{"compound": "SnCr4S8", "space_group": "F-43m", "method": "r²SCAN", "share of the positive part of the expansion at 300 K that modes with a negative Grüneisen parameter cancel, by r2SCAN [%]": 0.00, "mean linear thermal expansion at 300 K in the full quasi-harmonic approximation by r2SCAN [10⁻⁶/K]": 9.1}
{"compound": "TlPd2", "space_group": "Pnma", "method": "r²SCAN", "share of the positive part of the expansion at 300 K that modes with a negative Grüneisen parameter cancel, by r2SCAN [%]": 0.00, "mean linear thermal expansion at 300 K in the full quasi-harmonic approximation by r2SCAN [10⁻⁶/K]": 19.8}
{"compound": "full-Heusler GaFeCo2", "method": "r²SCAN", "share of the positive part of the expansion at 300 K that modes with a negative Grüneisen parameter cancel, by r2SCAN [%]": 0.00, "mean linear thermal expansion at 300 K in the full quasi-harmonic approximation by r2SCAN [10⁻⁶/K]": 11.2}
{"compound": "Al3SmSrO7", "space_group": "Cmm2", "method": "r²SCAN", "share of the positive part of the expansion at 300 K that modes with a negative Grüneisen parameter cancel, by r2SCAN [%]": 0.00, "mean linear thermal expansion at 300 K in the full quasi-harmonic approximation by r2SCAN [10⁻⁶/K]": 7.1, "mismatch between 5 × 10⁻⁶/K and the mean linear thermal expansion from 300 to 1000 K by r2SCAN [10⁻⁶/K]": 3.24}
{"compound": "Li4GeO4", "space_group": "Cmcm", "method": "r²SCAN", "share of the positive part of the expansion at 300 K that modes with a negative Grüneisen parameter cancel, by r2SCAN [%]": 0.00, "mean linear thermal expansion at 300 K in the full quasi-harmonic approximation by r2SCAN [10⁻⁶/K]": 15.3, "product of Young's modulus and the square of r2SCAN's mean linear expansion at 300 K [J/(m³ K²)]": 28.3}
{"compound": "Co16Zr6Ge7", "space_group": "Fm-3m", "method": "r²SCAN", "share of the positive part of the expansion at 300 K that modes with a negative Grüneisen parameter cancel, by r2SCAN [%]": 0.00, "mean linear thermal expansion at 300 K in the full quasi-harmonic approximation by r2SCAN [10⁻⁶/K]": 10.8}
{"compound": "ordered inverse spinel TiMg2O4", "method": "r²SCAN", "share of the positive part of the expansion at 300 K that modes with a negative Grüneisen parameter cancel, by r2SCAN [%]": 0.00, "mean linear thermal expansion at 300 K in the full quasi-harmonic approximation by r2SCAN [10⁻⁶/K]": 7.9, "mismatch between 5 × 10⁻⁶/K and the mean linear thermal expansion from 300 to 1000 K by r2SCAN [10⁻⁶/K]": 4.61, "expt.": "TiMg2O4 (Fd-3m): linear thermal expansion coefficient 10.97 10⁻⁶/K (298 to 1273 K)"}
{"compound": "Hf5Si4", "space_group": "P4_12_12", "method": "r²SCAN", "share of the positive part of the expansion at 300 K that modes with a negative Grüneisen parameter cancel, by r2SCAN [%]": 0.00, "mean linear thermal expansion at 300 K in the full quasi-harmonic approximation by r2SCAN [10⁻⁶/K]": 7.9, "mismatch between 21 × 10⁻⁶/K and the mean linear thermal expansion at 300 K by r2SCAN [10⁻⁶/K]": 13.4}
{"compound": "GeSi7", "space_group": "P-43m", "method": "r²SCAN", "share of the positive part of the expansion at 300 K that modes with a negative Grüneisen parameter cancel, by r2SCAN [%]": 18, "mean linear thermal expansion at 300 K in the full quasi-harmonic approximation by r2SCAN [10⁻⁶/K]": 3.4, "thermal pressure coefficient with every mode excited by r2SCAN [MPa/K]": 1.15}
{"compound": "hexagonal NbSi2", "method": "r²SCAN", "share of the positive part of the expansion at 300 K that modes with a negative Grüneisen parameter cancel, by r2SCAN [%]": 0.00, "mean linear thermal expansion at 300 K in the full quasi-harmonic approximation by r2SCAN [10⁻⁶/K]": 7.4, "mismatch between 21 × 10⁻⁶/K and the mean linear thermal expansion at 300 K by r2SCAN [10⁻⁶/K]": 13.8, "expt.": "linear thermal expansion coefficient 11.7 10⁻⁶/K (hexagonal)"}
{"compound": "Ni8Si", "space_group": "I4/mmm", "method": "r²SCAN", "share of the positive part of the expansion at 300 K that modes with a negative Grüneisen parameter cancel, by r2SCAN [%]": 0.00, "mean linear thermal expansion at 300 K in the full quasi-harmonic approximation by r2SCAN [10⁻⁶/K]": 11.9}